Calculated properties

With r2SCAN, we obtain for P trapped at a vacancy of Ni in Ni2Al3 in P-3m1 (P next to 8 Al and 3 Ni) (remark: rough, from a coarse k-mesh) an Ω_rel of 5.1 Å³.

With r2SCAN on HSE06 geometries, we obtain for the Al_Ge-Al_Ge associate in rutile germanium dioxide (charge 0, spin 1, about Cs symmetry, nucleus: O with 3 Ge at 1.89 to 1.90 Å, 4.84 Å from the atom with the most spin, mean of 2 alike) (remark: in a test radical the isotropic part was over 25% off the all-electron value) a ¹⁷O A_iso of -1.95 MHz and an anisotropic part b of the ¹⁷O hyperfine interaction (A∥ = a_iso + 2b) of -3.28 MHz.

Calculations on the reaction Cu(CF2C(O)CHC(CF3)O)(hfac)* → Cu(hfac)* + CF2C(O)CHC(CF3)O* on Al/Cu-terminated η2-CuAl(001) (axes b < c < a) (hfac: hexafluoroacetylacetonate) with r2SCAN+rVV10//rev-vdW-DF2 (remark: the same calculation in rev-vdW-DF2 missed its lab check; the barrier may be too low, as DFT didn't follow the whole path) yield an activation barrier relative to the adsorbed reactant of 0.19 eV.

Calculations on an ordered alloy with Cd substituting for 1 of 8 Ga atoms in gallium arsenide in No. 216 (charge-neutral Ga7CdAs8 cell with F-43m symmetry, sheared on the (111) plane in the [11-2] direction, remaining stresses relaxed to zero) with RPBE yield a true shear stress τ at γ = 42% of 4.46 GPa.